Simulation summary

## Ni2AuIn4 (space group R-3m), (10-11) face, t_film = 10.7 Å
HSE06 results
theoretical band gap: 0.00 eV